Simulation summary

| Crystal | System | Method | Remark | Result |
|---|---|---|---|---|
| amorphous SiO₂ surface with an OH density of 4.1 nm⁻² | reaction O-H* + SiHCl3 → O-SiHCl2* + HCl, 1.45 nm² periodic slab model | ωB97M-V//r²SCAN+rVV10 with a CCSD(T) cluster correction | r2SCAN+rVV10 missed its lab check on barriers; one patch of a glass that a learned potential made; the reference surface relaxed to a lower form; the slab has a lower form | TS energy relative to separated reactants 0.28 eV |
| a-Si₃N₄ surface bearing 4.3 NH₂ groups and 4.3 NH groups per nm² | reaction [C2H3O2]* + HfCpCl3 → Cl* + [C2H3O2]Hf(C5H5)Cl2 (HfCpCl3 = trichloro(cyclopentadienyl)hafnium) at a full inhibitor layer of acetic acid (bound by AcOH + NH2* → C2H3O2* + NH3; 4.3 per nm²), less one molecule per cell,, 1.16 nm² periodic slab model | r²SCAN+rVV10 | not checked against measurements; its edge-sharing tetrahedra may be unusually reactive; one patch of a glass that a learned potential made; the slab has a lower form | TS energy relative to separated reactants 0.64 eV; Ea from the adsorbed state 2.10 eV; adsorbed-product state energy with respect to the isolated reactants -0.76 eV; overall energy change of reaction from isolated reactants to isolated products 0.11 eV |
| clean Ru(0001) | reaction HfCp(NMe2)3 → Hf(C5H5)(NMe2)2* + NMe2* (HfCp(NMe2)3 = (cyclopentadienyl)tris(dimethylamido)hafnium) at a full inhibitor layer of (dimethylamino)trimethylsilane (bound by SiMe3(NMe2) → SiC5H14N* + ½ H2; 1.9 per nm²), 1.57 nm² periodic slab model | r²SCAN+rVV10 | not checked against measurements; from a constrained structure, not a true saddle; the inhibitors move aside, over an unknown barrier | TS energy relative to separated reactants 1.49 eV; Ea from the adsorbed state 1.74 eV; transition-state energy difference between the inhibited and uninhibited surfaces (inhibited − uninhibited, each at its best site) 3.97 eV |
| bare W(110) | reaction [C5H14NSi]* + Ru(EtCp)2 → EtCp* + [C5H14NSi]Ru(EtCp)* (Ru(EtCp)2 = bis(ethylcyclopentadienyl)ruthenium) at a full inhibitor layer of (dimethylamino)trimethylsilane (bound by SiMe3(NMe2) → SiC5H14N* + ½ H2; 2.0 per nm²), 1.48 nm² cell | optB88-vdW//r²SCAN+rVV10 | not checked against measurements; from a constrained structure, not a true saddle | TS energy relative to separated reactants 4.40 eV; Ea from the adsorbed state 5.27 eV |